Relaxed structures from a DFT study of these cases:
- In on Co's site in CoSi2 (Fm-3m)
- In on Si's site in CoSi2 (Fm-3m)
- an added In atom in CoSi2 (Fm-3m)
- In on Si's site near Si on Co's site in CoSi2 (Fm-3m)

They can include metastable forms and reference structures, such as a clean host or a free molecule. Learned potentials proposed many of the starting structures, and made any amorphous part.

A periodic cell (Co64InSi128), relaxed in r2SCAN:
193
Lattice="0 10.632 10.632 10.632 0 10.632 10.632 10.632 0" pbc="T T T"
Co 2.659 2.657 0.001
Si 1.332 1.332 1.326
Si 3.985 3.989 1.319
Si 6.64 6.65 1.306
Si 9.301 9.304 1.321
Co 5.313 2.668 2.654
Co 2.66 5.316 2.657
Si 6.64 3.992 3.945
Si 6.625 6.644 3.928
Si 9.311 6.647 3.901
Si 6.598 9.352 3.938
Si 3.993 1.325 3.978
Si 1.324 3.991 3.983
Si 3.979 3.987 3.974
Si 3.975 6.647 3.974
Si 9.323 9.333 3.957
Si 11.968 9.309 3.981
Si 9.301 11.968 3.986
Si 11.953 11.954 3.966
Co 7.903 8.079 5.211
Co 5.317 0.002 5.32
Co 0.015 5.318 5.331
Co 10.644 10.645 5.308
Co 7.979 13.294 5.317
Co 13.269 13.266 5.285
Co 5.295 5.312 5.377
Si 6.526 6.853 6.437
Si 6.561 3.797 6.455
Si 9.386 3.872 6.539
Si 6.642 1.292 6.647
Si 3.913 3.923 6.583
Si 1.337 6.646 6.644
Si 12.034 6.65 6.64
Si 3.907 6.711 6.579
In 9.315 6.675 6.615
Si 3.975 9.316 6.643
Si 11.982 9.324 6.643
Si 14.622 9.302 6.644
Si 6.625 9.362 6.646
Si 9.311 9.389 6.643
Si 6.64 11.984 6.64
Si 9.31 11.979 6.648
Si 11.963 11.964 6.646
Si 14.617 11.957 6.637
Si 9.301 14.625 6.644
Si 11.973 14.622 6.643
Co 5.296 2.713 7.977
Co 10.621 2.663 7.981
Co 2.765 5.319 7.971
Co 5.668 5.303 7.986
Co 5.295 7.913 7.978
Co 0.015 7.959 7.972
Co 2.66 10.632 7.974
Co 7.96 10.648 7.977
Co 13.31 10.65 7.974
Co 10.647 13.31 7.971
Co 7.976 15.95 7.972
Si 7.923 5.196 8.094
Co 10.714 8.059 8.06
Si 9.301 1.294 9.305
Si 11.987 3.985 9.305
Si 12.001 6.645 9.32
Si 14.622 6.649 9.306
Si 1.324 9.307 9.299
Si 3.979 9.316 9.303
Si 6.64 9.345 9.298
Si 12.004 9.348 9.338
Si 14.622 9.295 9.299
Si 17.276 9.285 9.302
Si 9.306 9.355 9.316
Si 17.276 11.911 9.299
Si 3.985 11.971 9.301
Si 6.641 11.983 9.306
Si 9.309 11.978 9.298
Si 11.958 11.966 9.299
Si 14.615 11.956 9.309
Si 6.649 14.623 9.299
Si 9.301 14.622 9.3
Si 11.971 14.623 9.299
Si 9.301 17.278 9.297
Si 11.973 17.279 9.3
Si 9.377 3.863 9.427
Si 3.913 6.707 9.367
Si 9.386 6.751 9.418
Si 14.54 14.561 9.361
Si 6.532 3.76 9.53
Si 6.561 6.835 9.492
Co 5.296 5.313 10.577
Co 10.621 5.309 10.627
Co 13.301 7.978 10.646
Co 5.313 10.636 10.622
Co 15.944 10.629 10.622
Co 10.635 10.651 10.641
Co 7.976 13.295 10.627
Co 10.647 15.951 10.612
Co 7.979 18.605 10.628
Co 7.985 8.002 10.654
Co 18.613 13.239 10.683
Co 13.269 13.266 10.656
Co 13.269 18.637 10.656
Si 14.617 6.635 11.95
Si 6.641 14.616 11.939
Si 9.309 14.624 11.944
Si 9.31 17.274 11.943
Si 9.301 3.985 11.996
Si 11.964 3.989 11.962
Si 6.642 6.643 11.998
Si 9.304 6.645 11.992
Si 11.963 6.643 11.962
Si 3.993 9.312 11.965
Si 6.639 9.32 11.972
Si 9.315 9.324 11.976
Si 11.96 9.304 11.964
Si 14.619 9.312 11.958
Si 17.273 9.299 11.951
Si 11.957 11.949 11.972
Si 17.256 11.941 11.981
Si 19.96 11.939 11.983
Si 3.992 11.965 11.957
Si 6.641 11.966 11.956
Si 9.292 11.967 11.955
Si 14.623 11.957 11.965
Si 11.958 14.623 11.956
Si 14.615 14.613 11.966
Si 17.276 14.623 12.011
Si 11.963 17.276 11.958
Si 14.617 17.285 11.965
Si 11.953 19.956 11.968
Co 10.635 2.664 13.291
Co 5.317 7.97 13.288
Co 10.63 7.972 13.289
Co 15.93 7.968 13.273
Co 2.666 10.637 13.285
Co 7.97 10.634 13.288
Co 13.292 10.634 13.288
Co 18.601 10.641 13.281
Co 10.635 13.281 13.271
Co 15.944 13.3 13.293
Co 7.96 15.945 13.274
Co 13.31 15.948 13.272
Co 18.6 15.951 13.298
Co 10.644 18.614 13.277
Si 9.309 6.642 14.631
Si 11.955 6.645 14.613
Si 6.644 9.302 14.62
Si 9.3 9.302 14.62
Si 11.943 9.319 14.602
Si 14.616 9.311 14.611
Si 6.639 11.95 14.602
Si 9.315 11.946 14.598
Si 11.96 11.958 14.618
Si 14.619 11.964 14.61
Si 17.273 11.97 14.623
Si 9.306 14.606 14.567
Si 12.004 14.584 14.574
Si 14.622 14.623 14.627
Si 17.276 14.62 14.637
Si 19.942 14.626 14.63
Si 11.982 17.279 14.598
Si 14.622 17.278 14.62
Si 17.276 17.282 14.634
Si 14.628 19.941 14.613
Co 7.977 7.975 15.947
Co 13.263 8.004 15.918
Co 7.985 13.268 15.92
Co 13.301 13.276 15.944
Co 10.714 15.862 15.862
Co 13.298 18.618 15.936
Co 10.63 10.632 15.95
Co 15.93 10.649 15.954
Co 15.948 15.951 15.952
Si 9.309 9.291 17.28
Si 11.955 9.309 17.277
Si 9.304 11.929 17.277
Si 11.963 11.96 17.279
Si 14.617 11.972 17.287
Si 12.001 14.602 17.277
Si 14.622 14.616 17.273
Si 17.28 14.622 17.277
Si 14.623 17.281 17.273
Si 17.282 17.278 17.276
Si 19.934 17.278 17.275
Si 17.276 19.92 17.272
Co 15.948 13.297 18.606
Co 13.297 15.943 18.611
Co 15.948 18.602 18.603
Co 18.6 21.256 18.602
Si 11.964 11.96 19.933
Si 14.622 14.616 19.938
Si 17.28 17.277 19.931
Si 19.942 19.924 19.928
Co 10.635 10.631 21.258
Co 15.948 15.947 21.257

A periodic cell (Co64InSi128), relaxed in r2SCAN:
193
Lattice="0 10.632 10.632 10.632 0 10.632 10.632 10.632 0" pbc="T T T"
Co 7.974 7.974 0.003
Si 6.661 6.661 1.335
Si 9.287 9.287 1.335
Si 1.11 1.11 1.484
Si 4.206 4.206 1.484
Co 2.658 2.658 2.45
Co 2.658 0.051 2.699
Co 0.051 2.658 2.699
Co 5.265 2.658 2.699
Co 2.658 5.265 2.699
Si 6.659 3.995 4.002
Si 9.301 6.647 3.981
Si 3.995 6.659 4.002
Si 6.652 6.652 3.984
Si 6.647 9.301 3.981
Si 9.296 9.296 3.984
Si 11.953 9.289 4.002
Si 9.289 11.953 4.002
Si 4.051 1.265 4.083
Si 1.265 4.051 4.083
Si 4.051 4.051 4.083
Si 11.897 11.897 4.083
Co 2.658 2.658 5.221
Co 7.968 2.658 5.308
Co 5.346 5.346 5.346
Co 10.626 5.322 5.306
Co 2.658 7.968 5.308
Co 7.974 7.974 5.311
Co 13.29 7.98 5.308
Co 5.322 10.626 5.306
Co 10.602 10.602 5.346
Co 7.98 13.29 5.308
Si 3.987 3.987 6.644
Si 9.286 3.995 6.624
Si 9.301 6.647 6.642
Si 11.953 6.662 6.624
Si 3.995 9.286 6.624
Si 6.647 9.301 6.642
Si 6.662 11.953 6.624
Si 11.961 11.961 6.644
Si 14.619 11.961 6.644
Si 11.961 14.619 6.644
Si 6.648 1.331 6.652
Si 6.648 3.985 6.652
Si 1.331 6.648 6.652
Si 3.985 6.648 6.652
Si 6.662 6.662 6.662
Si 9.286 9.286 6.662
Si 11.963 9.3 6.652
Si 14.617 9.3 6.652
Si 9.3 11.963 6.652
Si 9.3 14.617 6.652
Co 7.971 5.316 7.975
Co 5.316 7.971 7.975
Co 10.632 7.977 7.975
Co 15.948 7.977 7.975
Co 7.977 10.632 7.975
Co 13.29 10.647 7.964
Co 18.603 10.632 7.975
Co 10.647 13.29 7.964
Co 15.933 13.29 7.964
Co 7.977 15.948 7.975
Co 13.29 15.933 7.964
Co 10.632 18.603 7.975
Si 11.769 4.179 9.111
Si 4.179 11.769 9.111
Si 9.256 1.334 9.298
Si 6.631 3.983 9.298
Si 9.256 3.982 9.298
Si 3.983 6.631 9.298
Si 6.642 6.642 9.307
Si 9.283 6.664 9.293
Si 11.966 6.692 9.298
Si 14.614 6.692 9.298
Si 1.334 9.256 9.298
Si 3.982 9.256 9.298
Si 6.664 9.283 9.293
Si 9.306 9.306 9.307
Si 11.965 9.317 9.298
Si 14.615 9.317 9.298
Si 17.274 9.306 9.307
Si 6.692 11.966 9.298
Si 9.317 11.965 9.298
Si 11.962 11.962 9.306
Si 14.618 11.962 9.306
Si 17.263 11.965 9.298
Si 6.692 14.614 9.298
Si 9.317 14.615 9.298
Si 11.962 14.618 9.306
Si 14.618 14.618 9.306
Si 9.306 17.274 9.307
Si 11.965 17.263 9.298
Co 5.315 5.315 10.629
Co 10.607 5.341 10.622
Co 7.974 7.974 10.635
Co 13.29 7.984 10.642
Co 5.341 10.607 10.622
Co 10.633 10.633 10.629
Co 15.947 10.633 10.629
Co 7.984 13.29 10.642
Co 13.29 13.29 10.629
Co 18.596 13.29 10.642
Co 10.633 15.947 10.629
Co 13.29 18.596 10.642
Si 9.259 3.982 11.966
Si 6.642 6.642 11.963
Si 9.287 6.661 11.967
Si 11.966 6.689 11.966
Si 14.614 6.689 11.966
Si 3.982 9.259 11.966
Si 6.661 9.287 11.967
Si 9.306 9.306 11.963
Si 11.957 9.321 11.962
Si 14.623 9.321 11.962
Si 17.274 9.306 11.963
Si 6.689 11.966 11.966
Si 9.321 11.957 11.962
Si 11.963 11.963 11.957
Si 14.617 11.963 11.957
Si 17.259 11.957 11.962
Si 19.891 11.966 11.966
Si 6.689 14.614 11.966
Si 9.321 14.623 11.962
Si 11.963 14.617 11.957
Si 14.617 14.617 11.957
Si 17.259 14.623 11.962
Si 9.306 17.274 11.963
Si 11.957 17.259 11.962
Si 14.623 17.259 11.962
Si 11.966 19.891 11.966
Si 11.742 4.206 12.116
Si 4.206 11.742 12.116
Co 10.638 7.975 13.291
Co 15.942 7.975 13.291
Co 7.975 10.638 13.291
Co 13.29 10.634 13.287
Co 18.605 10.638 13.291
Co 10.634 13.29 13.287
Co 15.946 13.29 13.287
Co 7.975 15.942 13.291
Co 13.29 15.946 13.287
Co 18.605 15.942 13.291
Co 10.638 18.605 13.291
Co 15.942 18.605 13.291
Si 9.296 6.652 14.615
Si 11.953 6.659 14.634
Si 6.652 9.296 14.615
Si 9.301 9.301 14.613
Si 11.964 9.308 14.616
Si 14.616 9.308 14.616
Si 6.659 11.953 14.634
Si 9.308 11.964 14.616
Si 11.956 11.956 14.606
Si 14.623 11.956 14.606
Si 17.272 11.964 14.616
Si 9.308 14.616 14.616
Si 11.956 14.623 14.606
Si 14.623 14.623 14.606
Si 17.272 14.616 14.616
Si 19.921 14.627 14.634
Si 11.964 17.272 14.616
Si 14.616 17.272 14.616
Si 17.279 17.279 14.613
Si 14.627 19.921 14.634
Co 7.974 7.974 15.943
Co 10.626 10.626 15.938
Co 13.29 13.29 15.93
Co 15.954 15.954 15.938
Co 21.234 15.978 15.978
Co 15.978 21.234 15.978
Si 11.959 11.959 17.222
Si 14.621 11.959 17.222
Si 11.959 14.621 17.222
Si 14.621 14.621 17.222
Si 9.301 9.301 17.274
Si 11.953 9.286 17.256
Si 9.286 11.953 17.256
Si 17.294 14.627 17.256
Si 14.627 17.294 17.256
Si 17.279 17.279 17.274
Si 19.918 17.294 17.293
Si 17.294 19.918 17.293
Co 13.29 10.609 18.573
Co 10.609 13.29 18.573
Co 15.971 13.29 18.573
Co 13.29 15.971 18.573
Si 11.769 11.769 19.743
Si 14.811 14.811 19.743
Si 17.296 17.296 19.925
Si 19.915 19.915 19.925
In 13.29 13.29 21.159
Co 15.973 15.973 21.254
Co 21.239 21.239 21.254

A periodic cell (Co63InSi128), relaxed in r2SCAN:
192
Lattice="0 10.632 10.632 10.632 0 10.632 10.632 10.632 0" pbc="T T T"
Si 4.005 4.005 1.333
Si 6.639 6.639 1.338
In 1.352 1.352 1.352
Si 9.198 9.198 1.421
Co 5.327 2.668 2.668
Co 2.668 5.327 2.668
Co 7.974 5.313 2.661
Co 5.313 7.974 2.661
Co 10.625 7.973 2.656
Co 7.973 10.625 2.656
Si 4.005 1.333 4.005
Si 1.333 4.005 4.005
Si 3.991 3.991 3.991
Si 6.649 3.992 3.992
Si 3.992 6.649 3.992
Si 6.645 6.645 3.987
Si 9.3 6.639 3.992
Si 6.639 9.3 3.992
Si 9.298 9.298 4.016
Si 11.96 9.282 4.033
Si 9.282 11.96 4.033
Si 11.963 11.963 4.067
Co 2.668 2.668 5.327
Co 7.974 2.661 5.313
Co 5.318 5.318 5.318
Co 10.629 5.314 5.314
Co 2.661 7.974 5.313
Co 7.97 7.97 5.319
Co 5.314 10.629 5.314
Co 10.624 10.624 5.326
Si 6.639 1.338 6.639
Si 3.992 3.992 6.649
Si 6.645 3.987 6.645
Si 9.3 3.992 6.639
Si 1.338 6.639 6.639
Si 3.987 6.645 6.645
Si 6.644 6.644 6.644
Si 9.302 6.645 6.645
Si 11.949 6.646 6.646
Si 3.992 9.3 6.639
Si 6.645 9.302 6.645
Si 6.646 11.949 6.646
Si 14.621 11.959 6.649
Si 11.959 14.621 6.649
Si 9.297 9.297 6.653
Si 11.962 9.297 6.654
Si 14.616 9.303 6.651
Si 9.297 11.962 6.654
Si 11.962 11.962 6.655
Si 9.303 14.616 6.651
Co 5.313 2.661 7.974
Co 10.625 2.656 7.973
Co 2.661 5.313 7.974
Co 7.97 5.319 7.97
Co 5.319 7.97 7.97
Co 10.629 7.975 7.975
Co 15.943 7.972 7.972
Co 2.656 10.625 7.973
Co 7.975 10.629 7.975
Co 13.286 10.632 7.975
Co 10.632 13.286 7.975
Co 7.972 15.943 7.972
Si 9.198 1.421 9.198
Si 1.421 9.198 9.198
Si 6.639 3.992 9.3
Si 9.298 4.016 9.298
Si 11.96 4.033 9.282
Si 3.992 6.639 9.3
Si 6.645 6.645 9.302
Si 9.297 6.653 9.297
Si 11.962 6.654 9.297
Si 14.616 6.651 9.303
Si 4.016 9.298 9.298
Si 6.653 9.297 9.297
Si 9.304 9.304 9.304
Si 11.959 9.303 9.303
Si 14.609 9.302 9.302
Si 17.238 9.302 9.302
Si 4.033 11.96 9.282
Si 6.654 11.962 9.297
Si 9.303 11.959 9.303
Si 11.959 11.959 9.306
Si 14.611 11.963 9.301
Si 17.247 11.958 9.298
Si 6.651 14.616 9.303
Si 9.302 14.609 9.302
Si 11.963 14.611 9.301
Si 14.616 14.616 9.304
Si 9.302 17.238 9.302
Si 11.958 17.247 9.298
Co 7.973 2.656 10.625
Co 5.314 5.314 10.629
Co 10.624 5.326 10.624
Co 2.656 7.973 10.625
Co 7.975 7.975 10.629
Co 13.286 7.975 10.632
Co 5.326 10.624 10.624
Co 10.631 10.631 10.631
Co 15.94 10.632 10.632
Co 7.975 13.286 10.632
Co 13.288 13.288 10.631
Co 10.632 15.94 10.632
Si 6.646 6.646 11.949
Si 9.282 4.033 11.96
Si 11.963 4.067 11.963
Si 14.621 6.649 11.959
Si 9.297 6.654 11.962
Si 11.962 6.655 11.962
Si 4.033 9.282 11.96
Si 6.654 9.297 11.962
Si 9.303 9.303 11.959
Si 11.959 9.306 11.959
Si 14.611 9.301 11.963
Si 17.247 9.298 11.958
Si 4.067 11.963 11.963
Si 6.655 11.962 11.962
Si 9.306 11.959 11.959
Si 11.96 11.96 11.96
Si 14.609 11.962 11.962
Si 17.244 11.961 11.961
Si 6.649 14.621 11.959
Si 9.301 14.611 11.963
Si 11.962 14.609 11.962
Si 14.617 14.617 11.958
Si 17.269 14.624 11.96
Si 9.298 17.247 11.958
Si 11.961 17.244 11.961
Si 14.624 17.269 11.96
Si 19.811 12.066 12.066
Si 12.066 19.811 12.066
Co 10.632 7.975 13.286
Co 7.975 10.632 13.286
Co 13.288 10.631 13.288
Co 10.631 13.288 13.288
Co 15.943 13.289 13.289
Co 13.289 15.943 13.289
Co 18.588 15.963 13.292
Co 15.963 18.588 13.292
Co 21.175 13.372 13.372
Co 13.372 21.175 13.372
Si 11.959 6.649 14.621
Si 9.303 6.651 14.616
Si 6.651 9.303 14.616
Si 9.302 9.302 14.609
Si 11.963 9.301 14.611
Si 14.616 9.304 14.616
Si 6.649 11.959 14.621
Si 9.301 11.963 14.611
Si 11.962 11.962 14.609
Si 14.617 11.958 14.617
Si 17.269 11.96 14.624
Si 9.304 14.616 14.616
Si 11.958 14.617 14.617
Si 14.618 14.618 14.618
Si 17.27 14.617 14.617
Si 11.96 17.269 14.624
Si 14.617 17.27 14.617
Si 17.275 17.275 14.628
Si 19.893 14.66 14.66
Si 14.66 19.893 14.66
Co 7.972 7.972 15.943
Co 10.632 10.632 15.94
Co 13.289 13.289 15.943
Co 15.947 15.947 15.947
Co 18.588 13.292 15.963
Co 21.262 15.959 15.959
Co 13.292 18.588 15.963
Co 15.959 21.262 15.959
Si 9.302 9.302 17.238
Si 11.958 9.298 17.247
Si 9.298 11.958 17.247
Si 11.961 11.961 17.244
Si 14.624 11.96 17.269
Si 11.96 14.624 17.269
Si 14.617 14.617 17.27
Si 17.275 14.628 17.275
Si 14.628 17.275 17.275
Si 17.277 17.277 17.277
Si 19.923 17.269 17.269
Si 17.269 19.923 17.269
Co 15.963 13.292 18.588
Co 13.292 15.963 18.588
Co 21.258 18.591 18.591
Co 18.591 21.258 18.591
Si 12.066 12.066 19.811
Si 19.792 19.792 19.792
Si 14.66 14.66 19.893
Si 17.269 17.269 19.923
Co 13.372 13.372 21.175
Si 21.16 21.16 21.16
Co 15.959 15.959 21.262
Co 18.591 18.591 21.258
